Crystal  System  Method  Remark  Highest-frequency H vibrational mode (harmonic) [cm⁻¹]  QTAIM charge of H [e]
interstitial hydrogen in low-density amorphous InGaZnO4 (5.53 g/cm³)  charge -1, with H bonded to Zn at 1.67 Å, Ga at 1.80 Å, Zn at 2.19 Å, and 2.35 Å from the nearest O  r2SCAN  a learned potential made the glass; this method's wavenumbers just missed their lab check  1697  -0.48